Simulation summary

When Ti at the Σ5(001) twist GB in fcc Ir (solute coverage of 1.35 nm⁻²) is calculated with RPBE (remark: the same calculation in r2SCAN missed its lab check), the segregation energy from its most stable site in bulk Ir (negative if bound) (most stable site) is -0.17 eV.